At the DFT (r2SCAN) level, Al$_{0.83}$Sc$_{0.17}$N (wurtzite), Lu content 4.17% of cation sites (zero pressure, single Al$_{38}$Sc$_8$Lu$_2$N$_{48}$ SQS realization, uniform (no nucleation or domain walls) switching through the layered hexagonal structure) (remark: the same calculation in r2SCAN+rVV10 missed its lab check; real films switch at far lower fields) shows an intrinsic coercive field from the path's steepest slope (forward) of 21.9 MV/cm and an intrinsic coercive field from the path's steepest slope (backward) of 21.9 MV/cm.
According to r2SCAN+rVV10, polar orthorhombic Hf$_{0.5}$Zr$_{0.5}$O$_2$ doped with 6.25% Al (cation-site basis) with both compensating (1.56%) and uncompensated (3.12%) vacancies on the O sites (cell relaxed to zero stress, single Hf$_{15}$Zr$_{15}$Al$_2$O$_{61}$ SQS, all units switched together through Pbcm, oxygen penetrating the cation planes) (remark: this method missed its lab check; real films switch at far lower fields) has an intrinsic coercive field from the path's steepest slope (forward) of 18.2 MV/cm and an intrinsic coercive field from the path's steepest slope (backward) of 13.8 MV/cm.
At the DFT-PBEsol level, HfO$_2$ (polar orthorhombic, Pca2_1) with Si on 6.25% of cation sites, dopants filling adjacent cation planes in turn, the planes perpendicular to the orthorhombic c axis of the polar phase (Hf$_{30}$Si$_2$O$_{64}$ simulation cell under stress-free conditions, homogeneous 180° switching with the roles of the ferroelectric and spacer layers reversed) (remark: the same calculation in r2SCAN+rVV10 missed its lab check; another path to the same state is lower; real films switch at far lower fields) shows an intrinsic coercive field from the path's steepest slope (forward) of 13.1 MV/cm and an intrinsic coercive field from the path's steepest slope (backward) of 13.4 MV/cm.
At the DFT (r2SCAN) level, Al,F-codoped polar orthorhombic HfO$_2$ (Pca2₁) with Al on 6.25% of cation sites and F on 3.12% of anion sites (0 GPa, one Hf$_{30}$Al$_2$O$_{62}$F$_2$ quasirandom supercell, spatially uniform +P to −P switching, tetragonal pathway) (remark: the same calculation in r2SCAN+rVV10 missed its lab check; the tetragonal structure is distorted; real films switch at far lower fields) shows an intrinsic coercive field from the path's steepest slope (forward) of 15.7 MV/cm and an intrinsic coercive field from the path's steepest slope (backward) of 17.7 MV/cm.
According to DFT-PBEsol, polar o-ZrO$_2$ co-doped on the cation sublattice with Sc (12.5%) and Ta (12.5%) (0 GPa, one Zr$_{24}$Sc$_4$Ta$_4$O$_{64}$ quasirandom supercell, spatially uniform +P to −P switching, tetragonal pathway) (remark: the same calculation in r2SCAN+rVV10 missed its lab check; real films switch at far lower fields) has an intrinsic coercive field from the path's steepest slope (forward) of 10.5 MV/cm and an intrinsic coercive field from the path's steepest slope (backward) of 13.7 MV/cm.
At the DFT (LDA) level, wurtzite AlN alloyed with Ca and Si at 12.5% and 12.5% of the cation sites, respectively (zero pressure, single Al$_{36}$Ca$_6$Si$_6$N$_{48}$ SQS realization, uniform (no nucleation or domain walls) switching through the layered hexagonal structure) (remark: the same calculation in r2SCAN+rVV10 missed its lab check; real films switch at far lower fields) shows an intrinsic coercive field from the path's steepest slope (forward) of 30.2 MV/cm and an intrinsic coercive field from the path's steepest slope (backward) of 29.6 MV/cm.
According to DFT (r2SCAN), polar o-HfO$_2$ with 3.12% of the cations replaced by Ba and 1.56% of the O sites left vacant as compensation (0 GPa, one Hf$_{31}$BaO$_{63}$ quasirandom supercell, spatially uniform +P to −P switching, tetragonal pathway) (remark: the same calculation in r2SCAN+rVV10 missed its lab check; real films switch at far lower fields) has an intrinsic coercive field from the path's steepest slope (forward) of 15.3 MV/cm and an intrinsic coercive field from the path's steepest slope (backward) of 8.5 MV/cm.
At the DFT-PBEsol level, polar orthorhombic (Pca21) HfO2 with Ce on 6.25% of the cation sites ((111) film at -3% biaxial strain, one quasi-random Hf30Ce2O64 cell, uniform polarization reversal with the polar and spacer layers swapping roles) (remark: the same calculation in r2SCAN+rVV10 missed its lab check; real films switch at far lower fields) shows an intrinsic coercive field from the path's steepest slope (forward) of 7.9 MV/cm and an intrinsic coercive field from the path's steepest slope (backward) of 8.0 MV/cm.
According to r2SCAN+rVV10, polar o-ZrO$_2$ co-doped on the cation sublattice with Y (6.25%) and Nb (6.25%) ((001) epitaxial film, biaxial strain of -2%, alloy modelled by one Zr$_{28}$Y$_2$Nb$_2$O$_{64}$ SQS, spatially uniform switching by oxygen transit through the metal planes, via Pbcm) (remark: this method missed its lab check; real films switch at far lower fields) has an intrinsic coercive field from the path's steepest slope (forward) of 13.7 MV/cm and an intrinsic coercive field from the path's steepest slope (backward) of 13.5 MV/cm.
At the DFT (r2SCAN) level, polar orthorhombic (Pca21) Hf$_{0.5}$Zr$_{0.5}$O$_2$ ((111) epitaxial film, biaxial strain of -3%, alloy modelled by one Hf$_{16}$Zr$_{16}$O$_{64}$ SQS, spatially uniform switching by oxygen transit through the metal planes, via Pbcm) (remark: the same calculation in r2SCAN+rVV10 missed its lab check; real films switch at far lower fields) shows an intrinsic coercive field from the path's steepest slope (forward) of 16.9 MV/cm and an intrinsic coercive field from the path's steepest slope (backward) of 16.5 MV/cm.
According to r2SCAN+rVV10, AlN (wurtzite), Sc content 33.3% of all cation sites, adjacent basal planes filled in turn by Sc (no applied stress, Al$_{32}$Sc$_{16}$N$_{48}$ supercell, polarization reversed uniformly by way of the layered hexagonal phase) (remark: this method missed its lab check; real films switch at far lower fields) has an intrinsic coercive field from the path's steepest slope (forward) of 16.5 MV/cm and an intrinsic coercive field from the path's steepest slope (backward) of 17.3 MV/cm.
At the r2SCAN+rVV10 level, GaN (wurtzite), Sc content 4.17% of cation sites (zero pressure, single Ga$_{46}$Sc$_2$N$_{48}$ SQS realization, uniform (no nucleation or domain walls) switching through the layered hexagonal structure) (remark: this method missed its lab check; real films switch at far lower fields) shows an intrinsic coercive field from the path's steepest slope (forward) of 38.7 MV/cm and an intrinsic coercive field from the path's steepest slope (backward) of 38.6 MV/cm.